First-principles data

Mg2Ir5GaB2 (P4/mbm) by r2SCAN meta-GGA (remark: metallic, and in good metals electrons carry most of the heat) => bulk over shear modulus 1.98, longitudinal sound speed 5.29 km/s, transverse sound speed 2.91 km/s, mean sound speed 3.24 km/s, Debye temperature 412 K, minimum lattice thermal conductivity 1.1 W/(m K)
Ga5NbRh4 (No. 123) by r2SCAN meta-GGA (remark: metallic, and in good metals electrons carry most of the heat) => bulk over shear modulus 2.50, longitudinal sound speed 5.49 km/s, transverse sound speed 2.80 km/s, mean sound speed 3.14 km/s, Debye temperature 387 K, minimum lattice thermal conductivity 1.1 W/(m K)
TaW4 (I4/m) by r2SCAN meta-GGA (remark: metallic, and in good metals electrons carry most of the heat) => bulk over shear modulus 2.17, longitudinal sound speed 5.05 km/s, transverse sound speed 2.70 km/s, mean sound speed 3.02 km/s, Debye temperature 355 K, minimum lattice thermal conductivity 0.91 W/(m K); vs expt.: Ta0.20W0.80 (alloy, A2 (bcc), Im-3m): Debye temperature 354 K (calorimetric, low-temperature limit)
MnSc4Zn3 (No. 123) by r2SCAN meta-GGA (remark: metallic, and in good metals electrons carry most of the heat) => bulk over shear modulus 1.68, longitudinal sound speed 5.37 km/s, transverse sound speed 3.09 km/s, mean sound speed 3.43 km/s, Debye temperature 385 K, minimum lattice thermal conductivity 0.91 W/(m K)
CoPt4 (No. 87) by r2SCAN meta-GGA (remark: metallic, and in good metals electrons carry most of the heat) => bulk over shear modulus 2.67, longitudinal sound speed 4.37 km/s, transverse sound speed 2.18 km/s, mean sound speed 2.45 km/s, Debye temperature 298 K, minimum lattice thermal conductivity 0.81 W/(m K)
Al2La6O (No. 225) by r2SCAN meta-GGA (remark: metallic, and in good metals electrons carry most of the heat) => bulk over shear modulus 1.56, longitudinal sound speed 3.64 km/s, transverse sound speed 2.14 km/s, mean sound speed 2.38 km/s, Debye temperature 231 K, minimum lattice thermal conductivity 0.47 W/(m K)
FeNiRhCu (F-43m) by r2SCAN meta-GGA (remark: metallic, and in good metals electrons carry most of the heat) => bulk over shear modulus 2.97, longitudinal sound speed 5.56 km/s, transverse sound speed 2.68 km/s, mean sound speed 3.01 km/s, Debye temperature 390 K, minimum lattice thermal conductivity 1.1 W/(m K)
S2SeZn3 (No. 9) by r2SCAN meta-GGA => bulk over shear modulus 2.18, longitudinal sound speed 5.10 km/s, transverse sound speed 2.72 km/s, mean sound speed 3.04 km/s, Debye temperature 330 K, minimum lattice thermal conductivity 0.78 W/(m K)
BiInS2Te (No. 11) by r2SCAN+rVV10 => bulk over shear modulus 1.63, longitudinal sound speed 3.04 km/s, transverse sound speed 1.77 km/s, mean sound speed 1.96 km/s, Debye temperature 192 K, minimum lattice thermal conductivity 0.39 W/(m K)
NPtTi3 (No. 221) by r2SCAN meta-GGA (remark: metallic, and in good metals electrons carry most of the heat) => bulk over shear modulus 1.92, longitudinal sound speed 6.53 km/s, transverse sound speed 3.62 km/s, mean sound speed 4.03 km/s, Debye temperature 503 K, minimum lattice thermal conductivity 1.3 W/(m K)
CHfSc (No. 59) by r2SCAN meta-GGA (remark: metallic, and in good metals electrons carry most of the heat) => bulk over shear modulus 1.50, longitudinal sound speed 5.36 km/s, transverse sound speed 3.19 km/s, mean sound speed 3.53 km/s, Debye temperature 410 K, minimum lattice thermal conductivity 0.99 W/(m K)
MgV6O15 (P1) by r2SCAN+U (remark: metallic, and in good metals electrons carry most of the heat) => bulk over shear modulus 2.12, longitudinal sound speed 6.37 km/s, transverse sound speed 3.43 km/s, mean sound speed 3.83 km/s, Debye temperature 503 K, minimum lattice thermal conductivity 1.4 W/(m K)
TaNb6W (P4/mmm) by r2SCAN meta-GGA (remark: metallic, and in good metals electrons carry most of the heat) => bulk over shear modulus 5.69, longitudinal sound speed 4.68 km/s, transverse sound speed 1.77 km/s, mean sound speed 2.00 km/s, Debye temperature 229 K, minimum lattice thermal conductivity 0.67 W/(m K)
Mn3Pd4Ag (Pmmm) by r2SCAN meta-GGA (remark: metallic, and in good metals electrons carry most of the heat) => bulk over shear modulus 2.29, longitudinal sound speed 4.82 km/s, transverse sound speed 2.53 km/s, mean sound speed 2.83 km/s, Debye temperature 341 K, minimum lattice thermal conductivity 0.90 W/(m K)
AsBa6Bi2Sb (No. 14) by r2SCAN+rVV10 => bulk over shear modulus 2.57, longitudinal sound speed 2.71 km/s, transverse sound speed 1.37 km/s, mean sound speed 1.54 km/s, Debye temperature 127 K, minimum lattice thermal conductivity 0.23 W/(m K)
Sr2PdPtAl4 (Amm2) by r2SCAN meta-GGA (remark: metallic, and in good metals electrons carry most of the heat) => bulk over shear modulus 1.64, longitudinal sound speed 4.51 km/s, transverse sound speed 2.62 km/s, mean sound speed 2.90 km/s, Debye temperature 307 K, minimum lattice thermal conductivity 0.68 W/(m K)
Co3CrP4 (No. 6) by r2SCAN meta-GGA (remark: metallic, and in good metals electrons carry most of the heat) => bulk over shear modulus 1.39, longitudinal sound speed 7.29 km/s, transverse sound speed 4.42 km/s, mean sound speed 4.89 km/s, Debye temperature 645 K, minimum lattice thermal conductivity 1.8 W/(m K)
C12H12N2O3 (No. 2) by r2SCAN+rVV10 => bulk over shear modulus 2.45, longitudinal sound speed 4.09 km/s, transverse sound speed 2.10 km/s, mean sound speed 2.35 km/s, Debye temperature 338 K, minimum lattice thermal conductivity 1.1 W/(m K)
Ag3Mg4Mo6O24 (No. 2) by r2SCAN meta-GGA (remark: metallic, and in good metals electrons carry most of the heat) => bulk over shear modulus 2.52, longitudinal sound speed 4.83 km/s, transverse sound speed 2.46 km/s, mean sound speed 2.76 km/s, Debye temperature 337 K, minimum lattice thermal conductivity 0.91 W/(m K)
YMgSb (I4/mmm) by r2SCAN+rVV10 (remark: metallic, and in good metals electrons carry most of the heat) => bulk over shear modulus 1.70, longitudinal sound speed 4.78 km/s, transverse sound speed 2.75 km/s, mean sound speed 3.05 km/s, Debye temperature 311 K, minimum lattice thermal conductivity 0.67 W/(m K)
Cu2GeV (No. 123) by r2SCAN meta-GGA (remark: metallic, and in good metals electrons carry most of the heat) => bulk over shear modulus 1.87, longitudinal sound speed 5.35 km/s, transverse sound speed 2.99 km/s, mean sound speed 3.33 km/s, Debye temperature 422 K, minimum lattice thermal conductivity 1.1 W/(m K)
Al4BaBi2O12 (No. 87) by r2SCAN meta-GGA => bulk over shear modulus 2.63, longitudinal sound speed 5.89 km/s, transverse sound speed 2.96 km/s, mean sound speed 3.32 km/s, Debye temperature 433 K, minimum lattice thermal conductivity 1.3 W/(m K)
Y2Cu2Al (Immm) by r2SCAN meta-GGA (remark: metallic, and in good metals electrons carry most of the heat) => bulk over shear modulus 2.57, longitudinal sound speed 4.78 km/s, transverse sound speed 2.42 km/s, mean sound speed 2.71 km/s, Debye temperature 298 K, minimum lattice thermal conductivity 0.73 W/(m K)
Ca8In2Ir (No. 12) by r2SCAN meta-GGA (remark: metallic, and in good metals electrons carry most of the heat) => bulk over shear modulus 1.98, longitudinal sound speed 3.73 km/s, transverse sound speed 2.05 km/s, mean sound speed 2.29 km/s, Debye temperature 216 K, minimum lattice thermal conductivity 0.44 W/(m K)